Computed values

| crystal | symmetry | system | functional | remark | result |
|---|---|---|---|---|---|
| Y<sub>2</sub>ZrIr<sub>3</sub> | P6<sub>3</sub>/mmc | (10-10) slab, 4.9 Å thin film | DFT-HSE06 | - | near-Fermi-level density of states (DOS, window half-width ≈ 0.2 eV) 0.706 states/eV per atom |
| CaMgPd | Pnma | - | DFT-PBEsol | - | ΔE<sub>f</sub> -0.58 eV per atom |
| PtCu<sub>6</sub> | R-3 | - | EAM (force field) | - | average volume per atom 11.7 Å3/atom |
| Zr<sub>3</sub>FeAl<sub>3</sub>Si<sub>2</sub> | P31m | neutral vacancy on the Si sublattice (V<sub>Si</sub>), vs. pure elements, 27 atoms/cell | DFT-PBEsol | - | E<sub>f</sub> 2.47 eV |
| Mg<sub>5</sub>VO<sub>6</sub> | C2/m | - | DFT-r2SCAN | - | calculated largest energy gap near the Fermi level 1.838 eV; calculated E<sub>gap</sub> (HOMO-LUMO) 1.838 eV |
| ordered PbS<sub>0.2</sub>Se<sub>0.6</sub>Te<sub>0.2</sub> | I4mm | (100) slab, 8.7 Å thin film | BLYP | - | conduction band minimum below the vacuum level 3.38 eV |
| TiMn2Al | Fm-3m | (110) surface, 10.4 Å film | vdW-DF-cx | doubtful | near-Fermi-level density of states (DOS, window half-width ≈ 0.2 eV) 0.996 states/eV per atom; spin polarization ratio near the Fermi energy -47.75 %; maximum local spin moment 2.808 μ_B |
| Ag<sub>9</sub>Cu | C2/m | - | r2SCAN+D3(BJ)-ATM | - | near-Fermi-level density of states (DOS, window half-width ≈ 0.2 eV) 0.262 states/eV per atom |